Simulation summary

Compound; Space group; Theory; Remark; Magnetic moment per atom [μ_B/atom]
gadolinium(III) oxide (Gd2O3); R-3c; r²SCAN; -; 0.00
chalcopyrite InAlAs2; -; r²SCAN+rVV10; -; 0.00
cadmium iron vanadium oxide CdFe4V2O12; R3m; HSE; -; 0.00
intermetallic Re2FePd; P-6m2; r²SCAN; -; 0.00
potassium platinum iodide K3PtI; P-6m2; r²SCAN+rVV10; -; 0.00
potassium sodium niobium oxide KNaNb2O4; P-3m1; r²SCAN+rVV10; -; 0.00
intermetallic Hf10Rh4Zn; I4/mmm; r²SCAN; -; 0.00
neodymium cobalt germanide NdCo2Ge2; I4/mmm; r²SCAN; 4f moments left out; 0.00
aluminum tungsten oxide Al2WO6; P42/mnm; r²SCAN; -; 0.00
AgGeAsO6; P312; r²SCAN; -; 0.00
Rh(CO2)(CO3); R32; r²SCAN+rVV10; -; 0.00
Ag3VO4; P212121; HSEsol; -; 0.00